Simulation summary

RbNiAsCl6 (P312)
functional: r2SCAN+U+rVV10
net spin moment: 0.22 Bohr magnetons per atom